Compound, System, Theory, Remark, Quadrupole coupling C_Q of ¹¹⁵In [MHz], Field-gradient asymmetry η
amorphous InGaZnO4, "In atom (bonded to 6 O; 3.92 Å from the defect) at an O vacancy holding two H (charge +2; as one H on metal and a hydroxyl; the missing O was bonded to 2 Ga and 1 Zn; nearest metals Ga at 1.8 Å, Ga at 1.9 Å, Zn at 2.5 Å, Zn at 3.9 Å and Ga at 3.9 Å)", DFT (r2SCAN), "such values missed their lab check, which had only other elements; a learned potential made the glass", -262, 0.73